Computed values

1. InPt12Sb3 (Fmm2): r²SCAN antimony 5s occupation number per atom 1.7, mean energy of the filled antimony 5s states measured from the Fermi level -10.35 eV, antimony 5p occupation number per atom 3.0, mean energy of the filled antimony 5p states measured from the Fermi level -5.74 eV